Crystal & Symmetry & System & Method & Result \\
\hline
orthorhombic ZnAl₂Si₂ & Cmcm & - & r²SCAN & density 3.31 g/cm³; E_compound − E_competing phases 36 meV/atom; cohesive energy Ec 3.56 eV/atom; density of states at the Fermi level 0.21 per eV per atom \\
hexagonal Zr₆CoIn₂ & P6̄2m & - & r²SCAN & density 7.15 g/cm³; E_compound − E_competing phases 23 meV/atom; cohesive energy Ec 5.15 eV/atom; density of states at the Fermi level 0.84 per eV per atom \\
hexagonal GeN & P6₃/mmc & nonmagnetic calculation & r²SCAN & density 5.31 g/cm³; cohesive energy Ec 4.26 eV/atom \\
orthorhombic TaRh₃Ge₃ & Pnma & - & r²SCAN & density 10.92 g/cm³; E_compound − E_competing phases 150 meV/atom; cohesive energy Ec 5.56 eV/atom; density of states at the Fermi level 0.67 per eV per atom \\